Calculated properties

Within r2SCAN+rVV10, Cs$_2$SnO$_2$Se in #63 is found to have a volume of 25 Å³ per atom.